First-principles data

formula, system, theory, remark, result
reaction Ir(C2H4)(Cp)* → Ir(C2H4)* + (Cp)* on Si-terminated IrSi(011) (axes b < a < c), -, r2SCAN+rVV10//rev-vdW-DF2, this method puts whole depositions too far uphill, "reaction energy relative to isolated adsorbed species, without coadsorbate interactions -0.17 eV"
a-InGaZnO4 (cooling rate 270 K/ps), "O atom (neighbours In at 2.09 Å (which has 5 O), In at 2.20 Å (6 O), In at 2.36 Å (5 O), In at 2.50 Å (6 O); 3.47 Å from the defect) at an O vacancy holding one H (charge 0; as H on metal; the missing O was bonded to 1 In, 1 Ga and 2 Zn; nearest metals Zn at 1.7 Å, In at 2.1 Å, Ga at 2.3 Å, Zn at 2.4 Å and In at 3.4 Å)", HSE06 on r2SCAN geometries, not checked against measurements; a learned potential made the glass; it may ionize in a larger cell; this form is never the stable one in HSE06, ¹⁷O isotropic hfcc -47.8 MHz; principal ¹⁷O HFCC (smallest in magnitude) -39.4 MHz; ¹⁷O hyperfine tensor eigenvalue of second-largest magnitude -39.6 MHz; principal ¹⁷O HFCC (largest in magnitude) -64.6 MHz
adsorbed layer of Co atoms on Si-terminated CoSi2(111), in-plane cell area 1.12 nm², rev-vdW-DF2, lies above a mixture of thinner and denser layers in rev-vdW-DF2, WF at 10.8 per nm² 4.50 eV; mean atoms-in-molecules (Bader) net charge per adsorbate at 10.8 per square nanometre -0.33 e
baddeleyite-type HfO2, "interstitial C (C_i), charge +1, C1 symmetry, local vibrational mode: the highest of 2", DFT (r2SCAN), "its lab check passed, but had no case like this", harmonic isotope shift ν(¹³C) − ν(¹²C) for substitution of the defect C atom -27.3 cm⁻¹
clean (0001) facet of Co, "HfCl4 adsorbed on a full inhibitor layer of 3-hexyne (bound by hexyne → C6H9* + ½ H2; 3.4 per nm²), less one molecule per cell,, A = 1.47 nm² per cell", r2SCAN+rVV10, -, smallest separation between an Hf atom of the molecule and an H atom of an inhibitor 3.27 angstrom; height of the precursor's Hf relative to the undisturbed layer's topmost non-H atom 1.1 angstrom; Q_Bader(adsorbate) -0.04 e
a regular O atom near the interface of amorphous SiO2 on amorphous InGaZnO4 (model 2), "2.1 Å into the amorphous InGaZnO4 from interface 2, total charge +1, reaction: O-H → H on another O, sought towards the channel's middle", DFT (r2SCAN), one path at one site in one model; an end point may not be fully relaxed; not checked against measurements, reverse barrier 1.58 eV
Zn-Si co-doped wurtzite GaN with 12.5% Zn and 12.5% Si on the cation sites, "unstressed, disorder represented by a single Ga36Zn6Si6N48 quasirandom cell", r2SCAN+rVV10, -, mass density 5.839 g/cm^3; effective polar phonon frequency perpendicular to c 549 cm⁻¹; effective polar phonon frequency along c 529 cm⁻¹
non-crystalline In–Ga–Zn oxide with [In]:[Ga]:[Zn] = 5:1:6, "Zn atom (bonded to 4 O; 3.96 Å from the defect) at interstitial H (charge -1; as H on metal; nearest metals Ga at 1.6 Å, Ga at 2.4 Å, Zn at 2.4 Å, Zn at 2.9 Å and In at 3.2 Å)", DFT (r2SCAN), such values missed their lab check; a learned potential made the glass; usually not the lowest form at this charge, ⁶⁷Zn quadrupole coupling constant (C_Q) 12.7 MHz; quadrupolar asymmetry parameter η_Q 0.55
"Al-terminated D022 Al3Hf(001) with a flat, clean surface", smallest surface unit cell, LAK + Boltzmann transport, the same calculation in r2SCAN missed its lab check on pure metals, "degree of diffuse electron scattering, 1 - p (0 when purely specular) 0.224; thickness-normalised excess resistivity Δρ·d for one surface of a thick film 5.83 μΩ cm nm; pre-relaxation diffuseness 1 - p of electron scattering (0 if perfectly specular) 0.213; excess resistivity × film thickness per surface, thick-film limit, assuming completely diffuse surface scattering 25.98 μΩ cm nm"
"P(NMe2)3 adsorbed on hydroxylated α-Al2O3(0001), with 15.3 bridging OH per nm²", "coverage 0.73 per nm², intact", RPBE-D3//r2SCAN+rVV10, not checked against measurements, "energy of adsorption, negative when adsorption is favorable -0.87 eV"
"Si2H6/hydroxylated anatase TiO2(001), terminal OH density 4.7 nm⁻²", "coverage 0.78 per nm², reacted: split into SiH4 (unbound) and SiH2 (on O), 1 Si-Si and 1 Si-H bonds opened and 1 Si-H bond formed", r2SCAN+rVV10, "not checked against measurements; electrons probably enter the slab's conduction band, so it's sensitive to the cell and method; the real surface's reconstruction is left out; other products may be lower", "ΔE_ads, reactive, from the gas phase (exothermic < 0) -1.94 eV"
amorphous indium gallium oxide with an atomic In:Ga ratio of 2:1, O atom (of those within 4 Å) whose 1s level changes most at an O vacancy (charge +2), LAK ΔSCF on r2SCAN geometries, not checked against measurements; a learned potential made the glass; some sites aren't minima in HSE06; some sites include a lasting rearrangement of the glass, "intersite spread in the chemical shift of the O 1s photoelectron binding energy (1σ, 7 sites) 0.38 eV"